Computed values

Task: estimate the PBEsol on HSE06 geometries result for a defect pair of a tin dopant on a hafnium site and a lanthanum dopant on a hafnium site in monoclinic hafnium dioxide (space group P2_1/c, #14) (charge 0, spin 1/2, about C1 symmetry, nucleus: La with 7 O at 2.23 to 2.48 Å, part of the defect, 4.45 Å from the atom with the most spin).
Answer: Voronoi spin population of the atom 0.019 electrons

Q: What does r2SCAN on HSE06 geometries give for Sn on Si's site next to interstitial Ni in diamond cubic Si (space group Fd-3m) (charge +1, spin 1/2, about Cs symmetry, nucleus: Si with 4 Si at 2.34 to 2.37 Å, 4.46 Å from the atom with the most spin, mean of 2 alike) (remark: sensitive to the k-mesh)?
A: The Voronoi spin population of the atom is 0.015 electrons.

Q: What does HSE06 give for Mg on Si's site next to Mg on Si's site in 4H-SiC (space group P63mc) (4H polytype, charge 0, spin 2, on the hexagonal site of Si and the quasi-cubic site of Si, about C1 symmetry, nucleus: Si with 4 C at 1.82 to 1.89 Å, 1.82 Å from the atom with the most spin) (remark: a state with opposed spins is lower; the ground state is unsure)?
A: The Voronoi spin population of the atom is 0.012 electrons, the atomic s spin population ρs (PAW sphere) is -0.004 electrons, the net p-electron spin within the atom's projector augmented-wave sphere is -0.005 electrons and the integrated d spin density inside the atomic PAW sphere is 0.015 electrons.